- clean (110) surface of molybdenum, band of the symmetric C-H stretch of CH3 bonded to O (one mode per cell) at the reacting site before the step OMe* → H2C=O* + H* (earlier: OMe is adsorbed alone), cell area 1.1 nm²: GGA-PBEsol mean length of the bonds involved in the stretch 1.103 angstrom